Compound & Symmetry & Theory & Result \\
\hline
rhombohedral CuPd$_3$Ca$_2$ & R$\bar{3}$m & r2SCAN & product of resistivity and electron mean free path along the least favourable axis 17.8 ×10⁻¹⁶ Ω m² \\
LaYTi2O6 & Pmc21 & r²SCAN+U shifted to the HSE06 gap & refractive index n (λ → ∞) 2.26; high-frequency dielectric constant 5.10; n at 589 nm 2.51; Δn (long-wavelength limit) 0.091; Δn at 589 nm 0.278; direct absorption onset at α = 1 μm⁻¹ 2.30 eV \\
triclinic Sc$_2$Te$_2$S$_2$O$_{13}$ & P$\bar{1}$ & r²SCAN shifted to the HSE06 gap & refractive index n (λ → ∞) 1.85; high-frequency dielectric constant 3.43; n at 589 nm 1.88; Δn (long-wavelength limit) 0.084; Δn at 589 nm 0.095; V-number 36 \\
rhombohedral RhAc$_2$ & R$\bar{3}$m & r²SCAN+rVV10 & density of states at the Fermi energy 0.77 per eV per atom \\